compound & system & functional & remark & formation energy (charge +1) [eV] & formation energy (charge 0) [eV] \\
\hline
near-interfacial N_i defect in an a-SiO$_2$/a-InGaZnO$_4$ stack & 1.8 Å into the amorphous InGaZnO4 from interface 2, bonded to 1 Ga + 2 O at charge +3, bonded to 1 In + 1 O + 1 Si + 1 Zn at charge -1, Fermi level at the VBM of amorphous InGaZnO4, against N2 molecules & HISS & one site in one model; not checked against measurements & 0.79 & 3.16 \\